LDA on rescaled PBEsol geometries gives the [0-11] step (for a miscut toward (100)) on the (211) surface of Mo in Im-3m (no reconstruction, monolayer-high, from the (12 5 5) vicinal surface with 15.3 Å wide terraces) (remark: such dipoles came out smaller than the few measured ones) a step dipole moment per period (positive if it lowers the work function) of 0.132 D.

r²SCAN+rVV10 on rescaled PBEsol geometries predicts that the close-packed steps (A and B in turn) on the (0001) surface of Ru in P63/mmc (unreconstructed, one layer high, from the vicinal (01-19) surface with terraces 10.5 Å wide, mean of two alternating steps) (remark: such dipoles came out smaller than the few measured ones) has a step dipole moment per period (positive if it lowers the work function) of 0.204 D.

r²SCAN+rVV10 on rescaled PBEsol geometries predicts that a surface step running in the [010] direction on the (100) facet with aluminum termination of RuAl in Pm-3m (unreconstructed, one layer high, from the vicinal (301) surface with terraces 8.9 Å wide, second lowest-energy edge termination in PBEsol at midway chemical potentials, whose least coordinated atom is Al with 8 neighbours, with 0.5 fewer Al atoms per period than the crystal and its terraces would have) (remark: such dipoles came out smaller than the few measured ones) has a step dipole moment per period (positive if it lowers the work function) of -0.629 D.

DFT-PBEsol predicts that the type A step (close-packed edge, {100}-type riser) between (111) terraces of NiSi2 (unreconstructed fluorite lattice, single-height step modelled by a stepped (223) surface, terraces 15.4 Å across capped by a whole Si-Ni-Si triple layer, third most favourable edge in PBEsol with chemical potentials halfway between their limits, 4-coordinate Ni as the most undercoordinated atom, 1 Si atom missing per repeat compared with the bulk and terraces) (remark: rough, as it depends on the slab's thickness; such dipoles came out smaller than the few measured ones) has a step dipole moment per period (positive if it lowers the work function) of 0.056 D.

RPBE on rescaled PBEsol geometries gives a surface step running in the [011] direction on the (100) facet with aluminum termination of NiAl in Pm-3m (unreconstructed, one layer high, from the vicinal (5 -1 1) surface with terraces 10.1 Å wide, second lowest-energy edge termination in PBEsol at midway chemical potentials, whose least coordinated atom is Al with 6 neighbours, stoichiometric) (remark: such dipoles came out smaller than the few measured ones) a step dipole moment per period (positive if it lowers the work function) of 0.012 D.

LDA on rescaled PBEsol geometries predicts that the step along [011] on the (100) surface of TiN in Fm-3m (unreconstructed, one layer high, from the vicinal (3 -1 1) surface with terraces 4.5 Å wide, lowest-energy edge termination in PBEsol at midway chemical potentials, whose least coordinated atom is N with 3 neighbours, with 0.5 more N atoms per period than the crystal and its terraces would have) (remark: such dipoles came out smaller than the few measured ones) has a step dipole moment per period (positive if it lowers the work function) of -0.584 D.

DFT-PBEsol predicts that the non-close-packed step running along [11-2] on the (111) surface of Ir in Fm-3m (no reconstruction, monolayer-high, from the (465) vicinal surface with 13.6 Å wide terraces) (remark: such dipoles came out smaller than the few measured ones) has a step dipole moment per period (positive if it lowers the work function) of 0.397 D.

r²SCAN+rVV10 on rescaled PBEsol geometries gives the ledge along [011] on the (100)-oriented surface of Cu in Fm-3m (no reconstruction, monolayer-high, from the (3 -1 1) vicinal surface with 3.8 Å wide terraces) (remark: rough, as it depends on the slab's thickness; such dipoles came out smaller than the few measured ones) a step dipole moment per period (positive if it lowers the work function) of 0.034 D.

RPBE on rescaled PBEsol geometries predicts that the type A step (close-packed edge, {100}-type riser) between (111) terraces of CoSi2 (CaF2-type, no reconstruction, vicinal (113) with 5.4 Å wide terraces ending in a complete Si-Co-Si trilayer, step one trilayer high, lowest-energy edge (PBEsol, mid-range μ), minimum edge CN = 5 on Si, +1 Si per period vs. bulk plus terraces) (remark: such dipoles came out smaller than the few measured ones) has a step dipole moment per period (positive if it lowers the work function) of 0.227 D.

r²SCAN+rVV10 on rescaled PBEsol geometries predicts that the A step (close-packed, with a square microfacet) on the (111) surface of Rh in Fm-3m (unreconstructed, one layer high, from the vicinal (557) surface with terraces 13.1 Å wide) (remark: run without spin, though a magnetic state lies lower; such dipoles came out smaller than the few measured ones) has a step dipole moment per period (positive if it lowers the work function) of 0.157 D.

LDA on rescaled PBEsol geometries predicts that the step along [010] on the (100) surface of Al in Fm-3m (unreconstructed, one layer high, from the vicinal (401) surface with terraces 8.0 Å wide) (remark: rough, as it depends on the slab's thickness; such dipoles came out smaller than the few measured ones) has a step dipole moment per period (positive if it lowers the work function) of 0.047 D.

RPBE on rescaled PBEsol geometries gives the ledge along [1-11] on the (110)-oriented surface of W in Im-3m (no reconstruction, monolayer-high, from the (6 5 -1) vicinal surface with 14.2 Å wide terraces) (remark: such dipoles came out smaller than the few measured ones) a step dipole moment per period (positive if it lowers the work function) of 0.152 D.

RPBE on rescaled PBEsol geometries gives the ledge along [1-10] on the (110)-oriented surface of WSi2 (C11b structure, unreconstructed, one layer high, from the vicinal (2 2 -1) surface with terraces 15.6 Å wide, lowest-energy edge termination in PBEsol at midway chemical potentials, whose least coordinated atom is Si with 5 neighbours, with 1 more Si atom per period than the crystal and its terraces would have) (remark: rough, as it depends on the slab's thickness; such dipoles came out smaller than the few measured ones) a step dipole moment per period (positive if it lowers the work function) of -0.103 D.